Simulation summary

PBE+U predicts that Ti₂ZrSi₃O₁₂ (P1) has a ΔE_mix vs. P2 TiSiO₄ and P2 ZrSiO₄ of -1.887 meV per atom.